- Hg0.1875Mg0.8125S0.75Te0.25/magnesium selenide interface, (001) orientation, at the in-plane lattice constant of InP: HSE06+SOC CBM of MgSe relative to Hg0.1875Mg0.8125S0.75Te0.25 0.617 eV, VBM of Hg0.1875Mg0.8125S0.75Te0.25 relative to MgSe 0.718 eV, theoretical band gap of Hg0.1875Mg0.8125S0.75Te0.25 2.188 eV, theoretical band gap of MgSe 3.524 eV